Calculated properties

| crystal | symmetry | case | theory | remark | defect formation enthalpy ΔHf [eV] | experiment |
|---|---|---|---|---|---|---|
| MoWO₆ | P4/nmm | neutral oxygen vacancy (next to 1 Mo), 32-atom supercell, elemental reference states | GGA-PBE | doubtful: it includes the strain energy of another functional's geometry | 2.20 | - |
| cubic Laves phase Al₂Sr | - | neutral strontium vacancy, Al-rich case, periodic cell with 24 atoms | GGA-PBE | doubtful: it includes the strain energy of another functional's geometry | 1.07 | - |
| NbTaS₂Te₂ | P6̄m2 | neutral niobium self-interstitial, 24-atom supercell, elemental reference states | PBE+D3(BJ) | - | -0.72 | - |
| BC8 elemental silicon | - | neutral vacancy, 32-atom supercell, elemental reference states | GGA-PBE | - | 1.90 | Si (Fd-3m): vacancy formation energy = 3.6 eV (EPR) |
| AlAuC₂N₄ | C2/m | neutral aluminum self-interstitial, 24-atom supercell, elemental reference states | MACE-MPA-0+D3(BJ) (machine-learned potential) | - | 0.31 | - |
| CoFe₄ | I4/m | neutral oxygen interstitial defect, Co-rich case, periodic cell with 25 atoms | GGA-PBE | - | 0.14 | - |
| B1 sodium iodide | - | neutral iodine vacancy, Na-rich case, periodic cell with 32 atoms | SevenNet-l3i5 (machine-learned potential) | - | -1.00 | - |
| nickel | Fm3̄m | neutral hydrogen interstitial defect, 27-atom supercell, elemental reference states | SevenNet-0 (machine-learned potential) | - | -0.07 | - |
| MoWB | P3m1 | neutral boron self-interstitial, 27-atom supercell, elemental reference states | BLYP | doubtful: it includes the strain energy of another functional's geometry | 0.90 | - |
| InScYN₃ | P3m1 | neutral yttrium vacancy, 24-atom supercell, elemental reference states | MACE-MPA-0 (machine-learned potential) | - | 6.19 | - |
| GaIn₃Se₃S | P3m1 | neutral sulfur vacancy, 32-atom supercell, elemental reference states | PBE+D3(BJ) | doubtful | 2.56 | - |
| MgZn2S3 | P3m1 | neutral S interstitial, 24-atom cell, from the pure elements | SevenNet-l3i5 (machine-learned potential) | - | 1.88 | - |
| Al2AsSb | P-4m2 | neutral Sb vacancy, 32-atom cell, from the pure elements | GGA-PBEsol | - | 2.72 | - |
| TiNiCu | I4mm | neutral Cu vacancy, 27-atom cell, from the pure elements | PET-OMat-S (machine-learned potential) | - | 1.37 | - |
| chromium(III) oxide chloride | - | neutral oxygen vacancy in a sheet, 24-atom supercell, elemental reference states | vdW-DF-C09 | doubtful: it includes the strain energy of another functional's geometry | 5.09 | - |
| monoclinic gallium sesquisulfide | - | neutral sulfur vacancy (site 2 of 3), Ga-rich case, periodic cell with 30 atoms | GGA-PBE | - | 1.56 | - |
| SnNbS₂ | P6₃/mmc | neutral antisite tin on the niobium sublattice, 32-atom supercell, elemental reference states | GGA-PBE | - | 5.07 | - |
| Cu₂Ca₃O₄Cl₂ | I4/mmm | neutral oxygen vacancy, 44-atom supercell, elemental reference states | GGA-PBE | - | 2.40 | - |
| hexagonal lanthanum(III) oxide | - | neutral oxygen vacancy (6-fold site), O-rich case, periodic cell with 30 atoms | GGA-PBE | doubtful: it includes the strain energy of another functional's geometry | 6.30 | - |
| ScAlCS | Pmm2 | neutral S vacancy, 32-atom cell, from the pure elements | GGA-PBEsol | doubtful: it includes the strain energy of another functional's geometry | 4.17 | - |
| AlGa₄PAs₄ | P1 | neutral arsenic vacancy (site 1 of 4), 30-atom supercell, elemental reference states | GGA-PBE | doubtful | 3.60 | - |
| indium gallium zinc oxide | R3m | neutral antisite zinc on the gallium sublattice, 28-atom supercell, elemental reference states | GGA-PBEsol | - | 2.64 | - |
| In2GaAlSb4 | Pm | neutral Sb vacancy (next to 1 Ga and 3 In), 32-atom cell, from the pure elements | GGA-PBE | doubtful | 1.67 | - |
| GeSi₂N₄ | P2₁/m | neutral hydrogen interstitial defect, 28-atom supercell, elemental reference states | PET-OMat-S (machine-learned potential) | - | 1.14 | - |